Calculated properties

rhombohedral In2YCsBr6 in R3 by HISS => stiffness matrix element C13 8.98 GPa, stiffness matrix element C33 12.24 GPa, stiffness matrix element C44 4.30 GPa, Poisson's ratio (Voigt–Reuss–Hill average) 0.424, polycrystalline P-wave velocity 1.959 km/s, transverse acoustic velocity vT in polycrystalline form 0.712 km/s
rhombohedral Zn3Ba3AsP2H3 in R3 by PBEsol => stiffness matrix element C13 31.09 GPa, stiffness matrix element C33 72.89 GPa, stiffness matrix element C44 44.94 GPa, Poisson's ratio (Voigt–Reuss–Hill average) 0.213, polycrystalline P-wave velocity 4.472 km/s, transverse acoustic velocity vT in polycrystalline form 2.699 km/s
tetragonal SnGa2MgN4 in I-42m by PBEsol => stiffness matrix element C13 127.8 GPa, stiffness matrix element C33 223.7 GPa, stiffness matrix element C44 115.2 GPa, Poisson's ratio (Voigt–Reuss–Hill average) 0.286, polycrystalline P-wave velocity 6.827 km/s, transverse acoustic velocity vT in polycrystalline form 3.738 km/s
rhombohedral LaFBrI in R3m by rVV10 => stiffness matrix element C13 11.26 GPa, stiffness matrix element C33 30.81 GPa, stiffness matrix element C44 7.60 GPa, Poisson's ratio (Voigt–Reuss–Hill average) 0.294
rhombohedral PtLa2S in R-3m by PBEsol => stiffness matrix element C13 59.16 GPa, stiffness matrix element C33 126.4 GPa, stiffness matrix element C44 22.93 GPa, Poisson's ratio (Voigt–Reuss–Hill average) 0.340, polycrystalline P-wave velocity 3.711 km/s, transverse acoustic velocity vT in polycrystalline form 1.826 km/s
rhombohedral CdPbSTe in R3m by r2SCAN => stiffness matrix element C13 9.02 GPa, stiffness matrix element C33 24.99 GPa, stiffness matrix element C44 13.64 GPa, Poisson's ratio (Voigt–Reuss–Hill average) 0.345, polycrystalline P-wave velocity 2.507 km/s, transverse acoustic velocity vT in polycrystalline form 1.221 km/s
tetragonal Cu2TiSi in P4/mmm by HSE06 (remark: doubtful: it relaxed to a cell whose proportions differ from the given one's by over 8%) => stiffness matrix element C13 93.11 GPa, stiffness matrix element C33 169.4 GPa, stiffness matrix element C44 70.45 GPa, Poisson's ratio (Voigt–Reuss–Hill average) 0.313, polycrystalline P-wave velocity 5.852 km/s, transverse acoustic velocity vT in polycrystalline form 3.053 km/s
tetragonal GaAl2EuSi in I4mm by HSE06 => stiffness matrix element C13 58.82 GPa, stiffness matrix element C33 91.62 GPa, stiffness matrix element C44 28.77 GPa, maximum atom-resolved spin moment 6.981 μB, Poisson's ratio (Voigt–Reuss–Hill average) 0.380, polycrystalline P-wave velocity 4.102 km/s
tetragonal IrMn2Ge in P4/mmm by HSE06 => stiffness matrix element C13 118.7 GPa, stiffness matrix element C33 212.9 GPa, stiffness matrix element C44 98.07 GPa, maximum atom-resolved spin moment 4.080 μB, Poisson's ratio (Voigt–Reuss–Hill average) 0.290, polycrystalline P-wave velocity 4.591 km/s
rhombohedral ordered Sr0.5Ca0.5O in R-3m by PBEsol => stiffness matrix element C13 60.71 GPa, stiffness matrix element C33 191.9 GPa, stiffness matrix element C44 71.37 GPa, Poisson's ratio (Voigt–Reuss–Hill average) 0.233, polycrystalline P-wave velocity 6.646 km/s, transverse acoustic velocity vT in polycrystalline form 3.921 km/s
trigonal In3Al3P4As2 in P3m1 by r2SCAN => stiffness matrix element C13 39.78 GPa, stiffness matrix element C33 148.3 GPa, stiffness matrix element C44 34.53 GPa, Poisson's ratio (Voigt–Reuss–Hill average) 0.274, empirical-model Hv 5.987 GPa, polycrystalline P-wave velocity 5.601 km/s
trigonal Pb2AuNi in P-3m1 by HSE06 => stiffness matrix element C13 63.48 GPa, stiffness matrix element C33 136.4 GPa, stiffness matrix element C44 32.03 GPa, Poisson's ratio (Voigt–Reuss–Hill average) 0.348, polycrystalline P-wave velocity 2.922 km/s, transverse acoustic velocity vT in polycrystalline form 1.411 km/s